Computed values

crystal	space group	case	method	cell parameter a [Å]	c lattice constant [Å]	average nearest-neighbor distance at the 6-coordinate dopant site [Å]	change in cell volume per atom [%]
Y2ScGaN4	R3m	Ba incorporated on the Y sublattice (site 2 of 2), 1-in-8 replacement	PBEsol	3.317	31.83	2.556	3.071